compound & system & functional & d(Cr–C) [Å] \\
\hline
gaseous CrMe⁺ & quintet, cation of: methylchromium & ωB97X-D3(BJ) & 2.002 \\